Calculated properties

At the r2SCAN level, cubic InAs (F4̄3m, no. 216) (under [221] uniaxial tensile stress) shows a lowest phonon frequency at 17.5% tensile strain (small-supercell wavevectors, translational modes excluded, negative if imaginary) of 0.83 THz.